Computed values

According to r2SCAN+rVV10, a shorted capacitor of polar (Pca21) Hf0.5Zr0.5O2 (111) between Pt(111) electrodes (6 cation planes thick, ordered alloy, fcc Pt strained to fit the film, abrupt single-domain model, polarization counted from cubic fluorite, polarized from bottom to top, with one O vacancy just under cation plane 3 from the bottom (by its place in the cubic fluorite), on a site that is threefold in the bulk, one per 45 Å², neutral cell) (remark: not checked against measurements; an electrode reconstructed; includes a local reversal of the film's polarization; the defect may be spread over several sites; includes a change in the film far from the defect; includes a slide or shear of the stack; includes the electrode's rearranging) has a vacancy formation energy (relative to O2 at 0 K, uncorrected) of 4.23 eV. According to RPBE on r2SCAN+rVV10 geometries, a shorted capacitor of wurtzite Al0.67Sc0.33N (0001) between Ru-ended RuAl(001) electrodes (8 cation planes thick, ordered alloy with zigzag chains of the rarer cation, CsCl-type RuAl strained to fit the film, abrupt single-domain model, polarized from bottom to top, with one N moved from the film's outermost layer into the electrode at the top interface, one per 83 Å², neutral cell) (remark: not checked against measurements; the electrode is strained by up to 5.5%) has an energy to move that N into the electrode of 3.01 eV. According to PBEsol on r2SCAN+rVV10 geometries, a free-standing (111) film of 6 cation layers cut from monoclinic (P21/c) HfO2 (bare, doped with 2 N for O and 1 O vacancy per 49 Å² cell, dopants in the second cation layer) (remark: not checked against measurements; includes a lasting rearrangement of the host; includes a move of the O vacancy to the surface) has a solution energy (taking up NH3 and giving off H2O) of 2.652 eV per N and a change on doping in the vacuum-level step (face near the dopants minus far face) of -0.70 eV. According to r2SCAN-D4/SMD//B3LYP-D4, the aqueous cleavage of the Si-O bond of SiH2(SiH3)-OH (a cluster model of silicon) by F⁻ (explicit solvation by 3 further H2O, 1 mol dm⁻³ etchant, by an associative mechanism) (remark: this method missed its lab check) has a Gibbs energy of the first transition state relative to the separated reactants (Si-F forms, 25 °C) of 45.9 kJ/mol and a Gibbs energy of the product complex relative to the separated reactants (25 °C) of 81.4 kJ/mol. According to PBE0-D3(BJ)//ωB97X-D3(BJ), the gas-phase dissociation NbF5(SMe2) → NbF5 + Me2S (remark: not checked against measurements) has a bond dissociation energy at 0 K of 0.88 eV. According to rev-vdW-DF2, the band of the Si-O stretch of OH bonded to Si (one mode per cell) at the reacting site after the step O-Hf(C5H5)(NMe2)(OH)* + H2O → O-Hf(C5H5)(OH)2* + HNMe2 (earlier: HfCp(NMe2)3 binds at O-H and loses NMe2 as HNMe2, then H2O replaces the grafted group's NMe2 with OH, releasing HNMe2) on α-cristobalite SiO2(101) with 4.9 single silanols per nm² (1.6 nm² cell) (remark: the product may have lower forms) has a mean length of the stretching bonds of 1.632 Å. At the DFT (r2SCAN) level, cubic SrTiO₃ (Pm-3m) containing 6.2×10²⁰ cm⁻³ substitutional Ta on Ti sites (3.7% site fraction) (periodic neutral impurities, r2SCAN lattice of the undoped host, spin-orbit coupling neglected) (remark: the same calculation in HSE06 missed its lab check; forms that distort the whole host were lower) shows an optical effective mass (undoped host with as many electrons in rigid bands) of 0.714 m_e and a unscreened plasma energy (undoped host with as many electrons in rigid bands) of 1.10 eV. According to HISS, hydrogen interstitial (H_i) in a-In-Ga-Sn-O with In:Ga:Sn = 4:1:1 (avg. over sites) (remark: a learned potential made the glass; not checked against measurements; in r2SCAN it would probably ionise first at most sites) has a lowest single-hop barrier (charge -1, H moves among the metals) of 0.96 eV. According to PBEsol ΔSCF on r2SCAN geometries, an O atom (bonded to 2 Si at 1.61 to 1.66 Å with an angle of 134°; 2.6 Å from the defect's centre; 3.7 Å into the amorphous SiO2 from the electrode's outer plane) at an O vacancy (3.9 Å into the amorphous SiO2 from the electrode's outer plane) in a stack of amorphous SiO2 between TiN(001) electrodes with 1.7 more O per nm² (remark: atoms' shifts narrowly missed their lab check; one small model of the interface) has a core-level O 1s binding-energy shift (relative to the same atom without the defect) of -0.33 eV, an initial-state part of the O 1s shift (relative to the same atom without the defect) of -0.09 eV and a final-state (screening) part of the O 1s shift (relative to the same atom without the defect) of -0.24 eV. At the optB88-vdW//rev-vdW-DF2 level, NO on Al/Ru-terminated RuAl(110) (remark: the same calculation in rev-vdW-DF2 missed its lab check on binding energies) shows a harmonic free energy of adsorption at 10 Pa (200 °C) of -1.59 eV, a harmonic free energy of adsorption at 10 Pa (300 °C) of -1.35 eV and a harmonic free energy of adsorption at 10 Pa (400 °C) of -1.12 eV. At the DD-PBE0 on r2SCAN geometries level, indium interstitial in amorphous La₂Si₂O₇ (mean of per-cell minimum-energy sites) (remark: not checked against measurements; a learned potential made the glass) shows a transition level above valence band (+3/+1) of 3.69 eV and a transition level above valence band (+1/0) of 5.47 eV. At the HISS level, the point defect Ti_Mg in periclase (magnesium oxide) (spin magnetic moments of 1 and 2 μB in charge states +1 and 0, respectively) (remark: such values missed their lab check) shows a vertical emission energy if radiative (electron capture at charge +1) of 0.96 eV, a vertical photoionization energy (electron release from charge 0) of 3.74 eV, a vertical emission energy if radiative (hole capture at charge 0) of 4.07 eV and a vertical photoionization energy (hole release from charge +1) of 6.85 eV. According to PBEsol on rescaled RPBE geometries, interstitial He diffusion in cobalt (P6₃/mmc) (ferromagnetic phase) (remark: not checked against measurements) has a migration barrier for diffusion along [001] (without zero-point energy) of 0.06 eV and a migration barrier for diffusion along [001] (with zero-point energy from RPBE) of 0.01 eV. At the HISS level, Hf on Si's site near the interface of pseudomorphic Si0.75Ge0.25 on Si(001) (interface 1, 2.1 Å into Si₀.₇₅Ge₀.₂₅, 4×Si coordination) (remark: one site in one model; one charge is only metastable; includes a wider rearrangement of the stack) shows a transition level above valence band of Si0.75Ge0.25 (+2/0) of -0.32 eV. According to r2SCAN+rVV10, the removal of one surface atom as WO2F2(g) on pristine monoclinic WO₃(001) slab after swapping 3.7 O atoms per nm² for 2 F atoms each (1.08 nm^2 surface supercell) (remark: not checked against measurements; a rebuilt layer, which a real surface needn't reach; an upper bound) has a removal energy (at the easiest site found, with any ligands taken from the surface) of 4.35 eV. According to r2SCAN ΔSCF, the Ti_Si–Fᵢ pair in 4H-silicon carbide (P6₃mc) (4H polytype, charge -1, on the Si site with 4 C at 1.89 to 1.90 Å, atom: Ti with 1 F at 1.92 Å and 4 C at 2.02 to 2.06 Å, part of the defect) (remark: such values missed their lab check, which had only other elements) has a core-level Ti 2p binding-energy shift (relative to Ti on Si's site at charge 0) of -0.40 eV, an initial-state part of the Ti 2p shift (relative to Ti on Si's site at charge 0) of -0.38 eV and a final-state (screening) part of the Ti 2p shift (relative to Ti on Si's site at charge 0) of -0.02 eV.